First-principles data

formula	symmetry	case	method	remark	result
Al2W	Cmcm	-	MACE-MPA-0 (machine-learned potential)	-	cell volume per atom 14.5 Å^3/atom
Rh3Ti5	P4/mmm	-	WC	-	DOS within ~0.2 eV of E_F 0.783 states/eV per atom
Ba3Ca2S6Sn	C2	constrained to the Ba3Pb2SnS6 lattice	r2SCAN+rVV10+SOC	-	theoretical bandgap 2.19 eV
Ga4NAs2P	R3m	-	r2SCAN meta-GGA	-	formation energy -0.28 eV atom⁻¹
AlAsGaN	R3m	-	DFT (PBEsol)	-	DOS within ~0.2 eV of E_F 0.147 states/eV per atom
CaRh3Ga2	P6/mmm	-	DFT (PBEsol)	-	300 K lattice-scattering resistivity in the basal plane 75.35 micro-ohm cm; phonon-induced electrical resistivity in the c direction at 300 K 8.569 micro-ohm cm; λ 0.985; 300 K electron mean free path 7.027 nm
AlIrMgZr	F-43m	constrained to the MgZrIrIn lattice	HSEsol	-	theoretical lowest direct bandgap 1.758 eV
CoNi4Al5	P4/mmm	-	EAM (force field)	-	cell volume per atom 13.3 Å^3/atom
O6RuScSr2	Fm-3m	-	HSEsol	not the ground state	theoretical bandgap 1.69 eV
Ir2Rh	I4/mmm	-	DFT-LDA	-	basal-plane ρλ 3.810 10⁻¹⁶ Ω m²; ρ_0 × λ (∥ c) 4.515 10⁻¹⁶ Ω m²
Ba2O4Ta	I4/mmm	P = 4 GPa	r2SCAN+D3(BJ)	-	cell volume per atom 15.4 Å^3/atom
AgGaMg2Se4	I-42m	-	mBJ	-	electron effective mass m* 0.24 mₑ